Computed values

We ran optB88-vdW//rev-vdW-DF2 on the reaction Ru(MeCp)2(g) + 10/3 HCHO(g) → Ru(s) + 6 C2H2(g) + 10/3 CO(g) + 13/3 H2(g) (remark: this method missed its lab check, putting depositions too far uphill) and found that its ZPE-uncorrected reaction energy (electronic energies only) is 14.93 eV, its reaction free energy ΔG(T = 200 °C, pi = 1 bar for each gas) is 6.90 eV, its reaction free energy ΔG(T = 300 °C, pi = 1 bar for each gas) is 5.50 eV and its reaction free energy ΔG(T = 400 °C, pi = 1 bar for each gas) is 4.09 eV.
When the reaction O-H* + Mo(NtBu)2(NMe2)2 → O-Mo(NtBu)2(NMe2)* + HNMe2 (Mo(NtBu)2(NMe2)2 = bis(tert-butylimido)bis(dimethylamido)molybdenum) at a full inhibitor layer of butylphosphonic acid (bound by BuPO3H2 + OH* → PC4H10O3* + H2O; 5.4 per nm²), less one molecule per cell, on amorphous Al2O3 with 7.2 OH per nm² (1.11 nm² cell, gas at 10 Pa) is calculated with transition-state theory on r²SCAN+rVV10 (remark: not checked against measurements; crowded by its periodic images; from a constrained structure, not a true saddle; one patch of a glass that a learned potential made; the final products' energy is unknown; the reference layer relaxed to a lower form; the slab has a lower form; with estimated vibrations), the log10 of the net rate per site in s⁻¹ at 150 °C, ignoring competing reactions is -95.4, the log10 of the net rate per site in s⁻¹ at 250 °C, ignoring competing reactions is -78.3 and the log10 of the net rate per site in s⁻¹ at 350 °C, ignoring competing reactions is -66.6.
When an oxygen vacancy in an O-rich Mo(110)/m-HfO₂(010)/Mo(110) stack (5.6 additional O per nm²) (1.9 Å from the electrode's outer plane at interface 1, at a site bonded to 2 Hf + 1 Mo, 9.4×10¹³ per cm²) is calculated with LAK (remark: one site in one model; not checked against measurements), the formation energy with EF at the electrode Fermi level, relative to O₂ molecules is 4.81 eV, the energy to transfer this site's O into an inner interstitial site of the electrode (negative if energetically favourable) is 4.15 eV and the reaction energy for moving this site's oxygen atom to the nearer interface (negative = exothermic) is 1.00 eV.
We ran HSE06 hybrid DFT on a-Al₂O₃/a-InGaZnO₄ interface with a nearby oxygen vacancy (5.1 Å into the amorphous Al2O3 from interface 1, at a site bonded to 4 Al) (remark: one site in one model) and found that its net spin moment of the cell at charge +2 is 0.00 μ_B and its d_min(Al–Al) across the vacancy, q = +2 is 3.10 Å.